Calculated properties

## N$_{2}$ as a molecular interstitial in a low-density model of amorphous InGaZnO$_{4}$ at 5.53 g/cm³, site beside a cavity, molecular N$_{2}$ when q = 0, no metal–N bond at either end, n-type limit with E$_{F}$ at the CBM, vs. N$_{2}$ gas
r2SCAN results
remark: a learned potential made the glass; not checked against measurements; without dispersion; one site in one model
formation energy (charge 0): 0.01 eV